DFT results

crystal & space group & case & theory & remark & ⁹¹Zr quadrupole coupling constant C$_{Q}$ [MHz] \\
\hline
monoclinic ZrO2 & P21/c & vacancy of O next to interstitial H, charge -2, spin 1/2, on the O site with 4 Zr at a mean 2.21 Å, about C1 symmetry, nucleus: Zr with 6 O at 2.11 to 2.29 Å, with the most spin & PBEsol on HSE06 geometries & not checked against measurements & -28.9 \\